First-principles data

SrCuSF (P4/nmm), O on F's site, in the growth that favours it most
functional: r2SCAN with HSE06 band edges
formation energy (charge 0, Fermi level at VBM): 1.36 eV
formation energy (charge -1, Fermi level at VBM): 1.50 eV